DFT results

TlSe-type In₀.₅Ga₀.₅Se by GGA-PBE -> total magnetic moment per atom 0.00 μB/atom
RbFeBeAs₂ in Cmme by r²SCAN+rVV10 -> formation energy with respect to competing phases -36 meV/atom
Lu₄MgCo₂Cd₂ in P2/m by r²SCAN -> density ρ 9.13 g/cm^3, formation energy with respect to competing phases 67 meV/atom, atomization energy per atom 3.61 eV per atom, density of states at the Fermi energy 0.56 per eV per atom
Gd₂HgO₄ in C2/m by r²SCAN -> calculated direct gap Eg^dir 2.72 eV